Computed values

amorphous InGaZnO4 (cooled at 3 K/ps), In atom (bonded to 5 O; 2.50 Å from the defect) (the higher in coupling of 2 such) at an O vacancy holding two H (charge +2; as one H on metal and a hydroxyl; the missing O was bonded to 2 In and 1 Zn; nearest metals In at 2.1 Å, Zn at 2.1 Å, In at 2.2 Å, Ga at 2.9 Å and Zn at 3.4 Å); r2SCAN meta-GGA (remark: such values missed their lab check, which had only other elements; a learned potential made the glass); ¹¹⁵In quadrupolar coupling constant C_Q 396 MHz; ηQ 0.79